Simulation summary

| compound | case | theory | remark | initial-state ΔBE(In 1s) vs. the In mean in the defect-free film [eV] |
|---|---|---|---|---|
| amorphous InGaZnO4 | In atom (neighbours O at 2.01, 2.03, 2.17, 2.18 and 2.48 Å; nearest metal Ga at 3.03 Å), quenched structure 4, no defects | DFT (r2SCAN) | not checked against measurements; a learned potential made the glass | -0.07 |